DFT results

Task: estimate the the study of adsorption in HSE06+D4 (starting from r²SCAN's structures) result for Cr2B (211) in No. 140.
Answer: E_ads(H) from HSE06+D4 -1.28 eV, E_ads(N) from HSE06+D4 -2.40 eV and ΔE_H* − ΔE_N* at the HSE06-D4 level 1.12 eV

Q: What does the study of adsorption in HSE06+D4 (starting from r²SCAN's structures) give for zinc-blende CoO (110)?
A: The E_ads(H) from HSE06+D4 is 0.22 eV.

Q: What does the study of adsorption in HSE06+D4 (starting from r²SCAN's structures) give for SnPd2K (0001) in No. 166?
A: The E_ads(H) from HSE06+D4 is -0.01 eV, the E_ads of CO (HSE06+D4) is -1.00 eV and the ΔΔE_ads(H − CO) with the D4-corrected HSE06 hybrid functional is 0.99 eV.

Task: estimate the the study of adsorption in HSE06+D4 (starting from r²SCAN's structures) result for CuPt2Ti (111) in No. 123.
Answer: E_ads(H) from HSE06+D4 -0.67 eV, E_ads of CO (HSE06+D4) -1.44 eV and ΔΔE_ads(H − CO) with the D4-corrected HSE06 hybrid functional 0.77 eV

Q: What does the study of adsorption in HSE06+D4 (starting from r²SCAN's structures) give for Ir2MoTi3 (01-12) in No. 164?
A: The E_ads(H) from HSE06+D4 is -1.492 eV.

Q: What does the study of adsorption in HSE06+D4 (starting from r²SCAN's structures) give for GaSrN (110) in No. 129?
A: The E_ads(H) from HSE06+D4 is -1.10 eV.

Q: What does the study of adsorption in HSE06+D4 (starting from r²SCAN's structures) give for Ti3NiZnMgO9 (0001) in No. 143 (remark: on one of two sides that nearly tie)?
A: The E_ads(H) from HSE06+D4 is 0.69 eV.

Task: estimate the the study of adsorption in HSE06+D4 (starting from r²SCAN's structures) result for ZrHfN (012) in No. 31.
Answer: E_ads(H) from HSE06+D4 -1.543 eV